Simulation summary

compound	symmetry	theory	result
NpGa3	Pm-3m	r²SCAN	volume per atom 19.4 Å³/atom
CaLaMgWO6	Pc	r²SCAN+U	ρ 6.58 g/cm^3; energy above the convex hull of competing phases 22 meV/atom